CaY2Au3 (P4/mmm) was studied in r²SCAN, where its c-axis resistivity–mean free path product equals 15.93 10⁻¹⁶ Ω m².
intermetallic TiHf₄ (No. 166) (on the lattice of TiTa4) was studied in GGA-PBEsol, where its c-axis resistivity–mean free path product equals 6.013 10⁻¹⁶ Ω m².
intermetallic Pd₂Cu (No. 194) was studied in GGA-PBEsol, where its c-axis resistivity–mean free path product equals 8.771 10⁻¹⁶ Ω m².
Within r²SCAN, TiWGeSi3 (P4mm) is found to have a c-axis resistivity–mean free path product of 20.69 10⁻¹⁶ Ω m².
Within r²SCAN, InCu3O2 (R-3m) (at 10 GPa) is found to have a c-axis resistivity–mean free path product of 82.20 10⁻¹⁶ Ω m².
Within GGA-PBEsol, aluminum gallium germanide (AlGa₂Ge) (No. 123) is found to have a c-axis resistivity–mean free path product of 5.790 10⁻¹⁶ Ω m².
Within r²SCAN, intermetallic TiAg₅ (No. 189) is found to have a c-axis resistivity–mean free path product of 11.65 10⁻¹⁶ Ω m².
lanthanum gold cadmium germanide (LaAuCdGe₂) (No. 119) was studied in r²SCAN, where its c-axis resistivity–mean free path product equals 9.203 10⁻¹⁶ Ω m².
calcium gold boride (Ca₂AuB) (No. 160) (on the lattice of Ca2IrB) was studied in r²SCAN (remark: doubtful: two programs disagree under PBEsol), where its c-axis resistivity–mean free path product equals 68.55 10⁻¹⁶ Ω m².
Within GGA-PBEsol, strontium calcium indium oxide (Sr₂CaInO) (No. 123) is found to have a c-axis resistivity–mean free path product of 15.80 10⁻¹⁶ Ω m², a VRH Poisson's ratio of 0.224, a polycrystalline longitudinal sound velocity of 4.371 km/s, a transverse sound velocity v_t of the polycrystalline aggregate of 2.606 km/s and a Debye temperature derived from elastic moduli of 291.0 K.
yttrium copper phosphide (YCu₃P) (No. 99) was studied in r²SCAN, where its c-axis resistivity–mean free path product equals 17.38 10⁻¹⁶ Ω m².
Within GGA-PBEsol, intermetallic Cu₂AuZn₃ (No. 123) (on the lattice of Pt2AuZn3) is found to have a c-axis resistivity–mean free path product of 10.06 10⁻¹⁶ Ω m².